Computed values

With DFT (r2SCAN), we obtain for Na2Bi2O2SSe [P4mm] (remark: doubtful: it includes the strain energy of another functional's geometry) a formation energy of -1.04 eV per atom. With DFT (r2SCAN), we obtain for AlGa4InNi6 [I4/mmm] a lowest optical phonon at the zone centre (negative if imaginary) of 65.63 cm⁻¹. Calculations on Cs2NaLiSe2 [P-4m2] with TASK yield a hole mass (harmonic mean over directions) of 1.235 m_e. With SCAN+rVV10, we obtain for yttrium orthoaluminate [Imma] (uniaxially strained by -3% along [100]) an energy relative to the unstrained cell of 11.56 meV/atom and a uniaxial stress, positive in tension of -11.96 GPa. With DFT (PBEsol), we obtain for CoFe [Amm2] (remark: doubtful) a density of states within about 0.4 eV of the Fermi level of 1.588 states/eV per atom, a spin polarisation near the Fermi level of 3.57 %, a largest spin moment on one atom of 1.503 μB and an energy of mixing from Co and Fe in the P63/mmc structure of 68.75 meV/atom. In experiments on CoFe (Pm-3m), the ordered moment is 2.9 μB (for Fe). With SevenNet-0 (machine-learned potential), we obtain for As2Bi3Ga2In3 [R3m] (remark: without LO-TO splitting) a highest zone-center phonon of 196 cm⁻¹. Calculations on double perovskite barium zinc tungstate with PET-OMAD-S (machine-learned potential) yield a shear modulus (Hill average) of 58.24 GPa, a Young's modulus (Hill average) of 152.8 GPa, an elastic constant C11 of 184.0 GPa, an elastic constant C12 of 110.7 GPa, an elastic constant C44 of 79.43 GPa and a Poisson's ratio (Hill average) of 0.311. With WC, we obtain for Cl2Hg2P [C2/m] a formation energy of -0.53 eV per atom.